At the r2SCAN meta-GGA level, RhAsTe [Pmn21] shows a compression modulus of 124 GPa.
According to PET-OMAD-S (machine-learned potential), V3MoRu2 [P4/mmm] has a compression modulus of 240 GPa.